DFT results

Ba2PbZr3O9 (P4/mmm), external pressure of 10 GPa by DFT (PBEsol) => electron effective mass m* 0.54 m0
InGaAlP3 (P3m1), at the lattice parameters of InGaAlAs3 by MS2 => computed smallest valence-to-conduction band gap at the same k-point 1.103 eV